First-principles data

Task: estimate the HSE06 result for As replacing C (As$_{\mathrm{C}}$) (site 1 of 3) in C$_{3}$GeSi$_{4}$ (Pmn2$_{1}$, No. 31) (sublattice concentration 1/12).
Answer: mean density of states in a window of roughly ±0.4 eV centred on E$_{F}$ 0.107 states/eV per atom

Task: estimate the r2SCAN result for the (10-10) surface plane of BaCuO$_{2}$ (P3$_{1}$21, No. 152) (16.3 Å thick film).
Answer: mean density of states in a window of roughly ±0.2 eV centred on E$_{F}$ 0.467 states/eV per atom

Task: estimate the LDA result for TiCoAl (I4mm).
Answer: mean density of states in a window of roughly ±0.4 eV centred on E$_{F}$ 0.969 states/eV per atom

Q: What does r2SCAN+D3(BJ)+SOC give for Ag$_{2}$LaSi$_{2}$ (I4/mmm, No. 139)?
A: The theoretical E$_{g}$ is 0.00 eV.

Q: What does r2SCAN give for the (001) surface plane of BrCuI$_{2}$ (P2$_{1}$/m, No. 11) (10.3 Å thick film)?
A: The work function φ is 5.55 eV.

Task: estimate the r2SCAN result for the (11-20) surface of Cs2K2HgSb2 (R-3m) (15.2 Å film).
Answer: valence band maximum below the vacuum level 2.87 eV

Task: estimate the PET-MAD-S 1.6 (machine-learned potential) result for Hf3Ti3Si4 (Amm2).
Answer: isotropic shear modulus μ (Hill approximation) 89.59 GPa, aggregate Young's modulus Y (VRH) 217.1 GPa, maximum zone-centre phonon frequency ω$_{max}$ of the modelled cell 425.1 cm-1, excess enthalpy over a mechanical mixture of P4/mbm Hf$_{3}$Si$_{2}$ and P4/mbm Ti$_{3}$Si$_{2}$ 36.69 meV/atom, Poisson's ratio (Voigt–Reuss–Hill average) 0.212 and longitudinal wave speed c$_{L}$ in a polycrystal 5.561 km/s

Q: What does r2SCAN+SOC give for the (010) surface plane of Ga$_{3}$InN$_{2}$Sb$_{2}$ (Cm, No. 8) (7.6 Å thick film)?
A: The CBM depth below vacuum is 4.01 eV.